First-principles data

compound, space group, method, result
Y3VB7 (yttrium vanadium boride), No. 63, DFT (r2SCAN), B–B nearest-neighbor distance 1.76 Å; nearest-neighbour V–B distance 2.28 Å; nearest-neighbour Y–B distance 2.63 Å
LiCdPdF6 (lithium cadmium palladium fluoride), No. 102, DFT (r2SCAN), electron effective mass in the ab plane 1.9 m_0; electron effective mass along c 19 m_0
Ba4TaP4, P42/nmc, r²SCAN+rVV10, product of resistivity and electron mean free path along the least favourable axis 215 ×10⁻¹⁶ Ω m²; current spin polarisation P 66 %
Cs3Pa2Se5F2, I4/mmm, r²SCAN+rVV10, partial DOS of Pa 6d states at EF per eV and Pa atom 0.004; partial DOS of Pa 5f states at EF per eV and Pa atom 5.56; partial DOS of Se 4p states at EF per eV and Se atom 0.001; partial DOS of F 2p states at EF per eV and F atom 0.00